Simulation summary

Q: What does HSE06 on r2SCAN geometries give for a Zn atom (neighbours O at 1.86, 1.93 and 1.96 Å; nearest metal Zn at 2.85 Å; 3.99 Å from the defect) at interstitial H (charge +1; as a hydroxyl; nearest metals Zn at 2.3 Å, Zn at 2.4 Å, Zn at 2.4 Å, Zn at 2.5 Å and Zn at 2.9 Å) in amorphous ternary oxide containing indium and zinc in a mole ratio of 1 to 5 (remark: such values missed their lab check; a learned potential made the glass; includes a lasting rearrangement of the glass)?
A: The quadrupole coupling C_Q of ⁶⁷Zn is 50.8 MHz and the field-gradient asymmetry η is 0.43.

Task: estimate the DFT (r2SCAN) result for a Zn atom (bonded to 4 O; 3.26 Å from the defect) at an O vacancy holding one H (charge +1; as H on metal; the missing O was bonded to 1 In, 1 Ga and 1 Zn; nearest metals Ga at 1.6 Å, In at 2.1 Å, Zn at 2.4 Å, Zn at 3.2 Å and Zn at 3.3 Å) in amorphous InGaZnO_x (In/Ga/Zn molar ratio 1/1/2) (remark: such values missed their lab check; a learned potential made the glass).
Answer: quadrupole coupling C_Q of ⁶⁷Zn -15.2 MHz and field-gradient asymmetry η 0.76

Q: What does HSE06 on r2SCAN geometries give for a Zn atom (bonded to 4 O; 3.48 Å from the defect) at an O vacancy (charge +2; the missing O was bonded to 1 Ga and 2 Zn; nearest metals Zn at 2.3 Å, Zn at 3.0 Å, Ga at 3.4 Å, Zn at 3.5 Å and Ga at 3.6 Å) in amorphous InGaZnO4 (remark: such values missed their lab check; a learned potential made the glass; includes a lasting rearrangement of the glass)?
A: The quadrupole coupling C_Q of ⁶⁷Zn is 23.3 MHz.

Task: estimate the HSE06 on r2SCAN geometries result for a Zn atom (bonded to 5 O; 2.75 Å from the defect) at an O vacancy holding one H (charge +1; as H on metal; the missing O was bonded to 3 In and 1 Zn; nearest metals Zn at 1.9 Å, In at 2.2 Å, In at 2.6 Å, In at 2.7 Å and Zn at 2.7 Å) in amorphous ternary oxide containing indium and zinc in a mole ratio of 1 to 1 (remark: such values missed their lab check; a learned potential made the glass).
Answer: quadrupole coupling C_Q of ⁶⁷Zn -16.6 MHz

Task: estimate the LAK on r2SCAN geometries result for a Zn atom (bonded to 5 O; to 4 O without the defect; 3.31 Å from the defect) at an O vacancy holding one H (charge -1; as H on metal; the missing O was bonded to 1 In, 1 Ga and 2 Zn; nearest metals Ga at 1.5 Å, In at 1.9 Å, Zn at 2.2 Å, In at 3.0 Å and In at 3.6 Å) in amorphous In-Ga-Zn oxide (In:Ga:Zn = 2:1:2) (remark: such values missed their lab check; a learned potential made the glass; metals trap two of the electrons, and in HSE06 such forms are almost never as stable as charge +1; the sign means little, as η is near 1).
Answer: quadrupole coupling C_Q of ⁶⁷Zn -5.9 MHz

Q: What does LAK on r2SCAN geometries give for a Zn atom (bonded to 4 O at 1.89 to 2.05 Å) (the lower in coupling of 2 such) in amorphous InGaZnO_x (In/Ga/Zn molar ratio 3/2/1) (defect-free, quenched sample 2) (remark: such values missed their lab check; a learned potential made the glass)?
A: The quadrupole coupling C_Q of ⁶⁷Zn is -27.3 MHz.

Q: What does DFT (r2SCAN) give for a Zn atom (with a share of the trapped electrons; neighbours O at 1.88, 2.04 and 2.25 Å; nearest metal In at 2.86 Å; 1.59 Å from the defect) at an O vacancy (charge 0; the missing O was bonded to 2 In and 2 Zn; nearest metals Zn at 1.6 Å, In at 1.9 Å, In at 2.2 Å, Zn at 2.4 Å and In at 3.5 Å) in amorphous In-Ga-Zn oxide (In:Ga:Zn = 2:1:1) (remark: such values missed their lab check; a learned potential made the glass; the sign means little, as η is near 1)?
A: The quadrupole coupling C_Q of ⁶⁷Zn is 24.0 MHz and the field-gradient asymmetry η is 0.96.

Task: estimate the HSE06 on r2SCAN geometries result for a Zn atom (bonded to 4 O; 3.67 Å from the defect) at an O vacancy (charge +2; the missing O was bonded to 2 In and 2 Zn; nearest metals In at 2.0 Å, In at 2.2 Å, Zn at 2.7 Å, Zn at 3.2 Å and Zn at 3.7 Å) in amorphous InGaZnO_x (In/Ga/Zn molar ratio 1/3/2) (remark: such values missed their lab check; a learned potential made the glass).
Answer: quadrupole coupling C_Q of ⁶⁷Zn 32.7 MHz

Q: What does HSE06 on r2SCAN geometries give for a Zn atom (bonded to 4 O; to 5 O without the defect; 2.79 Å from the defect) at interstitial H (charge -1; as H on metal; nearest metals In at 1.8 Å, Ga at 2.3 Å, Ga at 2.7 Å, Zn at 2.8 Å and Zn at 3.0 Å) in amorphous InGaZnO_x (In/Ga/Zn molar ratio 4/2/3) (remark: such values missed their lab check; a learned potential made the glass; usually not the lowest form at this charge)?
A: The quadrupole coupling C_Q of ⁶⁷Zn is 36.6 MHz.

Task: estimate the DFT (r2SCAN) result for a Zn atom (bonded to 4 O; to 5 O without the defect; 2.45 Å from the defect) at an O vacancy holding one H (charge -1; as H on metal; the missing O was bonded to 1 In and 3 Zn; nearest metals Ga at 1.5 Å, In at 1.8 Å, Zn at 2.5 Å, Zn at 2.6 Å and Zn at 3.3 Å) in amorphous In-Ga-Zn oxide (In:Ga:Zn = 1:1:4) (remark: such values missed their lab check; a learned potential made the glass; metals trap two of the electrons, and in HSE06 such forms are almost never as stable as charge +1).
Answer: quadrupole coupling C_Q of ⁶⁷Zn 29.1 MHz and field-gradient asymmetry η 0.07

Task: estimate the LAK on r2SCAN geometries result for a Zn atom (neighbours O at 1.94, 1.97, 1.97 and 2.10 Å; nearest metal In at 3.05 Å; 2.45 Å from the defect) at interstitial H (charge +1; as a hydroxyl; nearest metals Zn at 2.3 Å, Zn at 2.5 Å, In at 2.5 Å, In at 2.7 Å and In at 2.9 Å) in amorphous InGaZnO_x (In/Ga/Zn molar ratio 5/1/6) (remark: such values missed their lab check; a learned potential made the glass).
Answer: quadrupole coupling C_Q of ⁶⁷Zn 24.1 MHz and field-gradient asymmetry η 0.62

Task: estimate the LAK on r2SCAN geometries result for a Zn atom (bonded to 4 O; 3.74 Å from the defect) at an O vacancy holding one H (charge -1; as H on metal; the missing O was bonded to 2 Ga and 2 Zn; nearest metals Ga at 1.3 Å, Zn at 1.8 Å, Zn at 2.1 Å, Zn at 3.2 Å and Zn at 3.4 Å) in amorphous ternary oxide containing gallium and zinc in a mole ratio of 1 to 1 (remark: such values missed their lab check; a learned potential made the glass; metals trap two of the electrons, and in HSE06 such forms are almost never as stable as charge +1).
Answer: quadrupole coupling C_Q of ⁶⁷Zn 16.3 MHz

Task: estimate the DFT (r2SCAN) result for a Zn atom (neighbours O at 1.85, 1.90 and 1.93 Å; nearest metal Ga at 3.18 Å; 2.32 Å from the defect) at an O vacancy (charge +2; the missing O was bonded to 1 In and 2 Zn; nearest metals In at 2.1 Å, Zn at 2.3 Å, Zn at 3.0 Å, Ga at 3.3 Å and Zn at 3.4 Å) in amorphous InGaZnO_x (In/Ga/Zn molar ratio 1/3/6) (remark: such values missed their lab check; a learned potential made the glass).
Answer: quadrupole coupling C_Q of ⁶⁷Zn 56.2 MHz and field-gradient asymmetry η 0.17

Task: estimate the LAK on r2SCAN geometries result for a Zn atom (neighbours O at 1.90, 1.94, 1.97 and 2.01 Å; nearest metal Ga at 2.67 Å; 2.49 Å from the defect) at interstitial H (charge +1; as a hydroxyl; nearest metals Zn at 2.3 Å, Zn at 2.5 Å, In at 2.7 Å, Ga at 2.9 Å and Ga at 3.0 Å) in amorphous In-Ga-Zn oxide (In:Ga:Zn = 2:2:1) (remark: such values missed their lab check; a learned potential made the glass; includes a lasting rearrangement of the glass).
Answer: quadrupole coupling C_Q of ⁶⁷Zn -22.9 MHz and field-gradient asymmetry η 0.38

Q: What does HSE06 on r2SCAN geometries give for a Zn atom (bonded to 4 O; to 3 O without the defect; 2.35 Å from the defect) at an O vacancy (charge 0; the missing O was bonded to 2 In and 2 Zn; nearest metals In at 1.7 Å, Zn at 2.3 Å, In at 2.5 Å, Zn at 2.6 Å and Zn at 3.1 Å) in amorphous In-Zn oxide (In:Zn = 1:3) (remark: such values missed their lab check; a learned potential made the glass; it may ionize in a larger cell; includes a lasting rearrangement of the glass; the sign means little, as η is near 1)?
A: The quadrupole coupling C_Q of ⁶⁷Zn is 20.7 MHz.

Q: What does HSE06 on r2SCAN geometries give for a Zn atom (bonded to 4 O; 2.79 Å from the defect) at interstitial H (charge -1; as H on metal; nearest metals Zn at 1.6 Å, Zn at 2.7 Å, Zn at 2.8 Å, Zn at 3.0 Å and Zn at 3.2 Å) in amorphous Ga-Zn oxide (Ga:Zn = 1:5) (remark: such values missed their lab check; a learned potential made the glass; usually not the lowest form at this charge; includes a lasting rearrangement of the glass)?
A: The quadrupole coupling C_Q of ⁶⁷Zn is 18.7 MHz.

Task: estimate the DFT (r2SCAN) result for a Zn atom (neighbours O at 1.89, 1.95 and 1.99 Å; H at 1.76 Å; nearest metal Zn at 2.77 Å; 1.76 Å from the defect) at an O vacancy holding one H (charge -1; as H on metal; the missing O was bonded to 2 In and 1 Zn; nearest metals In at 1.6 Å, In at 2.1 Å, In at 2.2 Å, Zn at 2.6 Å and Zn at 3.1 Å) in amorphous In-Ga-Zn oxide (In:Ga:Zn = 3:1:1) (remark: such values missed their lab check; a learned potential made the glass; it may ionize in a larger cell; metals trap two of the electrons, and in HSE06 such forms are almost never as stable as charge +1).
Answer: quadrupole coupling C_Q of ⁶⁷Zn -24.2 MHz and field-gradient asymmetry η 0.85

Task: estimate the LAK on r2SCAN geometries result for a Zn atom (bonded to 4 O at 1.98 to 2.01 Å) in amorphous InGaZnO_x (In/Ga/Zn molar ratio 3/1/2) (defect-free, quenched sample 2) (remark: such values missed their lab check; a learned potential made the glass).
Answer: quadrupole coupling C_Q of ⁶⁷Zn -15.8 MHz